DFT results

Crystal; Symmetry; Theory; Bulk modulus B [GPa]
V2Ni3Pd; Pmm2; SevenNet-0 (machine-learned potential); 201
Sr2Ru4Si2AsP; #38; PET-OMat-S (machine-learned potential); 79
intermetallic Pd6Au2CdAg3; #107; SevenNet-0 (machine-learned potential); 126
TiNb5; Cmmm; DFT (PBEsol); 168